## Pt3Sn on Pt(111) at 150 °C and −1% strain
RPBE results
min. ΔE_ex with the 2nd layer: 0.44 eV

## platinum on nickel on ruthenium (0001) at a temperature of 0 °C
Our DFT code (PBE) results
min. ΔE_ex with the 2nd layer: 0.33 eV
M-CO stretch of top-site CO: 472 cm⁻¹
temperature at which desorption occurs: 375 K
CO coverage θ: 0.50 ML

## Pt/Ru(0001) at 180 °C and 10000 Pa
Our DFT code (PBE) results
min. ΔE_ex with the 2nd layer: 0.61 eV
O + H barrier height: 0.67 eV
activation energy for OH + H: 0.28 eV
log10(cleaning time/s): -5.16

## Rh3Pt-covered Ru(0001) at P = 1000 Pa and T = 250 °C
VASP (RPBE) results
min. ΔE_ex with the 2nd layer: 0.36 eV
O + H barrier height: 1.24 eV
activation energy for OH + H: 0.83 eV
log10(cleaning time/s): -0.05

## Au3Ag-covered Au(111) at P = 100 Pa and T = 180 °C
RPBE results
min. ΔE_ex with the 2nd layer: -0.10 eV
O + H barrier height: 0.76 eV
activation energy for OH + H: 0.33 eV

## Pt3Sn on Ru/Pt(111) at 150 °C and −2% strain
RPBE results
min. ΔE_ex with the 2nd layer: 0.78 eV

## Cu(111) (ε = −1%, T = 150 °C, p = 10000 Pa)
RPBE results
min. ΔE_ex with the 2nd layer: 0.00 eV
O + H barrier height: 1.05 eV

## Pt/Os(0001) at −2% strain, 250 °C, 10000 Pa
RPBE results
min. ΔE_ex with the 2nd layer: 1.21 eV
O + H barrier height: 0.77 eV
activation energy for OH + H: 0.32 eV

## Cu/Ir(111) at −1% strain, 150 °C, 10000 Pa
Our DFT code (PBE) results
min. ΔE_ex with the 2nd layer: 0.69 eV
O + H barrier height: 1.27 eV
log10(cleaning time/s): 1.23

## Cu3Re on Os(0001) at a strain of −1.5%, a temperature of 25 °C and a pressure of 10000 Pa
VASP (RPBE) results
min. ΔE_ex with the 2nd layer: -0.38 eV
O + H barrier height: 1.40 eV
activation energy for OH + H: 1.32 eV
log10(cleaning time/s): 9.72

## Pt/Ir(111), 300 °C, 10000 Pa
VASP (RPBE) results
min. ΔE_ex with the 2nd layer: 0.46 eV
O + H barrier height: 1.02 eV
activation energy for OH + H: 0.60 eV
log10(cleaning time/s): -3.16

## Cu3Pd on Cu(111) at a strain of +2%, a temperature of 400 °C and a pressure of 100 Pa
VASP (RPBE) results
min. ΔE_ex with the 2nd layer: 0.09 eV
O + H barrier height: 1.04 eV
log10(cleaning time/s): -0.16

## Pt3Ru-covered Rh(111) at P = 100 Pa and T = 250 °C
Our DFT code (PBE) results
min. ΔE_ex with the 2nd layer: -0.24 eV
O + H barrier height: 0.72 eV
log10(cleaning time/s): -4.96

## Rh/Ru(0001) under +2% strain at 135 °C and 10 Pa
RPBE results
min. ΔE_ex with the 2nd layer: 0.46 eV
O + H barrier height: 1.18 eV
activation energy for OH + H: 0.86 eV

## Pt3Sn on Ir(111) at 110 °C and +1.5% strain
Our DFT code (PBE) results
min. ΔE_ex with the 2nd layer: 0.73 eV
M-CO stretch of top-site CO: 481 cm⁻¹
C–O stretching frequency of atop CO: 2063 cm⁻¹

## Rh(111) (ε = −1%, T = 60 °C, p = 100 Pa)
Our DFT code (PBE) results
min. ΔE_ex with the 2nd layer: 0.00 eV
O + H barrier height: 1.08 eV
log10(cleaning time/s): 2.41

## Pt(111) at +2% strain, 50 °C, 100 Pa
RPBE results
min. ΔE_ex with the 2nd layer: 0.00 eV
O + H barrier height: 1.08 eV

## Pt3In-covered Ir(111) at P = 10000 Pa and T = 170 °C
VASP (RPBE) results
min. ΔE_ex with the 2nd layer: 0.84 eV
O + H barrier height: 0.94 eV
activation energy for OH + H: 0.69 eV
log10(cleaning time/s): -1.23

## Os(0001) surface at a temperature of 100 °C and a pressure of 100 Pa
VASP (RPBE) results
min. ΔE_ex with the 2nd layer: 0.00 eV
activation energy for OH + H: 0.95 eV
log10(cleaning time/s): 6.71

## Pd3Zn on Rh(111) at 285 °C and −2% strain
Our DFT code (PBE) results
min. ΔE_ex with the 2nd layer: 0.46 eV
ΔE_ads(CO): -1.51 eV
M-CO stretch of top-site CO: 435 cm⁻¹
C–O stretching frequency of atop CO: 2057 cm⁻¹

## Pt/Ru/Ir(111) at +2% strain, 50 °C
RPBE results
min. ΔE_ex with the 2nd layer: 0.89 eV
ΔE_ads(CO): -0.917 eV

## Pt overlayer on Re/Ru(0001) held at 1 Pa and 25 °C
RPBE results
min. ΔE_ex with the 2nd layer: 0.27 eV
O + H barrier height: 0.70 eV
activation energy for OH + H: 0.45 eV

## Pt3Ru overlayer on Ir-covered Ru(0001) (strain +2%)
RPBE results
min. ΔE_ex with the 2nd layer: -0.34 eV
OH adsorption energy relative to the scaling line: -0.23 eV

## Pt/Ir/Au(111) at +1.7% strain, 70 °C, 100 Pa
RPBE results
min. ΔE_ex with the 2nd layer: 0.11 eV
O + H barrier height: 1.03 eV
activation energy for OH + H: 0.70 eV

## Ni3Ag on Ni(111) at 50 °C and +2% strain
VASP (RPBE) results
min. ΔE_ex with the 2nd layer: 1.04 eV
ΔE_ads(CO): -1.46 eV
C–O stretching frequency of atop CO: 2020 cm⁻¹
CO coverage θ: 0.50 ML

## Pt/Rh(111) at +0.5% strain, 250 °C, 10000 Pa
RPBE results
min. ΔE_ex with the 2nd layer: 0.43 eV
O + H barrier height: 0.84 eV
activation energy for OH + H: 0.23 eV

## Pt3Re on Os(0001) at a strain of −1.5%, a temperature of 25 °C and a pressure of 10000 Pa
VASP (RPBE) results
min. ΔE_ex with the 2nd layer: -0.21 eV
O + H barrier height: 1.10 eV
activation energy for OH + H: 0.99 eV
log10(cleaning time/s): 5.64

## platinum on palladium on iridium (111) at a temperature of 150 °C
VASP (RPBE) results
min. ΔE_ex with the 2nd layer: 0.02 eV
temperature at which desorption occurs: 346 K
CO coverage θ: 0.25 ML

## Pd3Au/Pd(111) at −2% strain
VASP (RPBE) results
min. ΔE_ex with the 2nd layer: 0.42 eV
OH adsorption energy relative to the scaling line: 0.24 eV
overpotential for ORR: 0.591 V
hydrogen evolution reaction (HER) overpotential: 0.22 V

## Os/Ru(0001) at 100 °C and 10 Pa
RPBE results
min. ΔE_ex with the 2nd layer: -0.13 eV
activation energy for OH + H: 0.75 eV

## Pd3Sn/Rh(111) at +1.5% strain, 170 °C
RPBE results
min. ΔE_ex with the 2nd layer: 0.55 eV

## Cu3Ni/Ni(111)
RPBE results
min. ΔE_ex with the 2nd layer: 0.28 eV
OH adsorption energy relative to the scaling line: -0.10 eV